DFT results

Task: estimate the DFT-PBEsol result for monoclinic ordered InP0.6As0.4 (C2, monoclinic) (remark: without LO-TO splitting).
Answer: highest optical phonon frequency at Γ 326 cm^-1

Q: What does DFT-HSE06 give for tetragonal MnFe2Al3 (P4/mmm, tetragonal) (under 12 GPa pressure) (remark: doubtful: the run may have ended in a false, metastable or unconverged electronic or spin state; without LO-TO splitting)?
A: The highest optical phonon frequency at Γ is 380 cm^-1.

Task: estimate the DFT-r2SCAN result for monoclinic SnPbScI7 (Cm, monoclinic) (remark: without LO-TO splitting).
Answer: highest optical phonon frequency at Γ 227 cm^-1

Task: estimate the DFT-r2SCAN result for triclinic KHgBiBr3Cl3 (P1, triclinic) (remark: without LO-TO splitting).
Answer: highest optical phonon frequency at Γ 239 cm^-1

Q: What does MACE-MPA-0 (machine-learned potential) give for orthorhombic Cu2GeSSe2 (Cmc21, orthorhombic) (biaxially strained by +1.2% in the (010) plane) (remark: without LO-TO splitting)?
A: The highest optical phonon frequency at Γ is 287 cm^-1.

Task: estimate the PET-OMAD-S (machine-learned potential) result for SrAgI5Br (P1) (remark: without LO-TO splitting).
Answer: highest optical phonon frequency at Γ 162 cm^-1

Q: What does DFT-PBEsol give for trigonal Pd2Tl3 (P-3m1, trigonal) (biaxially strained by -2.4% in the (10-10) plane) (remark: without LO-TO splitting)?
A: The highest optical phonon frequency at Γ is 176 cm^-1.

Task: estimate the DFT (LDA) result for CsPdO6Br (P312) (remark: without LO-TO splitting).
Answer: highest optical phonon frequency at Γ 666 cm^-1

Task: estimate the MACE-MPA-0 (machine-learned potential) result for hexagonal Li5Se (P-62m, hexagonal) (remark: without LO-TO splitting).
Answer: highest optical phonon frequency at Γ 398 cm^-1

Task: estimate the SOGGA result for L12 TiCo3 (Pm-3m) (+1.5% biaxial strain in the (001) plane, other dimensions held) (remark: without LO-TO splitting).
Answer: highest optical phonon frequency at Γ 290 cm^-1

Task: estimate the DFT-PBEsol result for Ba2IrO4 (I4/mmm) (+2.4% shear strain between [100] and [001]) (remark: without LO-TO splitting).
Answer: highest optical phonon frequency at Γ 593 cm^-1

Q: What does GAM give for LiFeF6 (P312) (on the lattice of LiRuF6) (remark: without LO-TO splitting)?
A: The highest optical phonon frequency at Γ is 589 cm^-1.